reaction IrCl3(NH2)(g) → IrCl3(g) + NH2(g)
functional: B2GP-PLYP-D3(BJ)//ωB97X-D3(BJ)
remark: not checked against measurements; spin-contaminated
energy required to break the bond at T = 0 K: 2.52 eV

gas-phase dissociation FeCpMe(CO) → FeCpMe + CO
functional: r²SCAN-D4//ωB97X-D3(BJ)
remark: not checked against measurements; a structure keeps a stray imaginary mode
energy required to break the bond at T = 0 K: 1.44 eV

gas-phase dissociation Ru(C4H6)(CO)3 → Ru(CO)3 + 1,3-C4H6, ligand: butadiene
functional: B2GP-PLYP-D3(BJ)//ωB97X-D3(BJ)
remark: not checked against measurements
energy required to break the bond at T = 0 K: 2.89 eV

reaction CF3COOH(g) → CF3(g) + HOCO(g), parent molecule: trifluoroacetic acid
functional: ωB97M-V//ωB97X-D3(BJ)
remark: not checked against measurements
energy required to break the bond at T = 0 K: 3.93 eV

gas-phase dissociation SnMe2(NH2)2 → SnMe2(NH2) + NH2
functional: ωB97M-V//ωB97X-D3(BJ)
remark: not checked against measurements
energy required to break the bond at T = 0 K: 3.22 eV

gas-phase dissociation c-C4H3F5 → C4H3F4 (SMILES F[C]1CC(F)C1(F)F) + F, parent molecule: 1,1,2,2,3-pentafluorocyclobutane
functional: PBE0-D3(BJ)//ωB97X-D3(BJ)
remark: not checked against measurements
energy required to break the bond at T = 0 K: 4.90 eV

reaction TaF4(NCO)(g) → TaF4(g) + NCO(g)
functional: PBE0-D3(BJ)//ωB97X-D3(BJ)
remark: not checked against measurements
energy required to break the bond at T = 0 K: 4.59 eV

gas-phase dissociation InMe3(NH3) → InMe3 + NH3
functional: B2GP-PLYP-D3(BJ)//ωB97X-D3(BJ)
remark: not checked against measurements
energy required to break the bond at T = 0 K: 0.63 eV

reaction Ta(SH)3(g) → Ta(SH)2(g) + SH(g)
functional: B2GP-PLYP-D3(BJ)//ωB97X-D3(BJ)
remark: not checked against measurements; a ground state's spin is unsure; spin-contaminated; the neutral has a lower form
energy required to break the bond at T = 0 K: 4.01 eV

gas-phase dissociation VO(OiPr)2 → V(OiPr)2 + O
functional: ωB97M-V//ωB97X-D3(BJ)
remark: not checked against measurements
energy required to break the bond at T = 0 K: 5.79 eV

reaction TaCl(OH)(g) → TaCl(g) + OH(g)
functional: r²SCAN-D4//ωB97X-D3(BJ)
remark: not checked against measurements; includes a large, rough spin-orbit shift; a ground state's spin is unsure
energy required to break the bond at T = 0 K: 5.87 eV

the gas-phase dissociation Zr(SiH3)(OMe)3 → Zr(OMe)3 + SiH3
functional: B2GP-PLYP-D3(BJ)//ωB97X-D3(BJ)
remark: not checked against measurements
energy required to break the bond at T = 0 K: 2.70 eV

the gas-phase dissociation AlMe2(OMe) → AlMe(OMe) + CH3
functional: ωB97M-V//ωB97X-D3(BJ)
remark: not checked against measurements
energy required to break the bond at T = 0 K: 3.62 eV

the gas-phase dissociation GeMe2F2 → GeMeF2 + CH3
functional: B2GP-PLYP-D3(BJ)//ωB97X-D3(BJ)
remark: not checked against measurements
energy required to break the bond at T = 0 K: 3.48 eV

the gas-phase dissociation Ni(CO)3(PF3) → Ni(CO)2(PF3) + CO
functional: PBE0-D3(BJ)//ωB97X-D3(BJ)
remark: not checked against measurements
energy required to break the bond at T = 0 K: 1.28 eV

reaction InCl3(CO)(g) → InCl3(g) + CO(g)
functional: B2GP-PLYP-D3(BJ)//ωB97X-D3(BJ)
remark: not checked against measurements
energy required to break the bond at T = 0 K: 0.38 eV

gas-phase dissociation Ta(NtBu)F3 → TaF3 + NtBu
functional: B2GP-PLYP-D3(BJ)//ωB97X-D3(BJ)
remark: not checked against measurements
energy required to break the bond at T = 0 K: 6.15 eV

the gas-phase dissociation GeF3Cl → GeF3 + Cl
functional: r²SCAN-D4//ωB97X-D3(BJ)
remark: not checked against measurements
energy required to break the bond at T = 0 K: 3.92 eV

SnOF → SnF + O (gas phase)
functional: ωB97M-V//ωB97X-D3(BJ)
remark: not checked against measurements
energy required to break the bond at T = 0 K: 3.43 eV

SnH2(SiH3) → SnH(SiH3) + H (gas phase)
functional: CCSD(T)//ωB97X-D3(BJ)
remark: not checked against measurements
energy required to break the bond at T = 0 K: 2.13 eV

SnOCl → SnCl + O (gas phase)
functional: PBE0-D3(BJ)//ωB97X-D3(BJ)
remark: not checked against measurements
energy required to break the bond at T = 0 K: 3.35 eV

the gas-phase dissociation WF3Cl → WF3 + Cl
functional: B2GP-PLYP-D3(BJ)//ωB97X-D3(BJ)
remark: not checked against measurements; a ground state's spin is unsure
energy required to break the bond at T = 0 K: 3.89 eV

Te(CF3)Cl → Te(CF3) + Cl (gas phase)
functional: ωB97M-V//ωB97X-D3(BJ)
remark: not checked against measurements
energy required to break the bond at T = 0 K: 2.54 eV

gas-phase dissociation GeMe3(SMe) → GeMe2(SMe) + CH3
functional: r²SCAN-D4//ωB97X-D3(BJ)
remark: not checked against measurements
energy required to break the bond at T = 0 K: 3.02 eV